DFT results

formula  space group  method  band-gap shift per unit pressure [meV/GPa]  theoretical band-gap deformation potential dE_g/d ln V [eV]  theoretical volume deformation potential of the minimum direct band gap [eV]  bulk modulus (K) [GPa]
KScIn2Cl6  R-3  r²SCAN+rVV10  -31.7  0.50  0.83  15.8
C3H10N2TeZn  Pbcm  r²SCAN+rVV10  191  -2.99  -2.62  15.7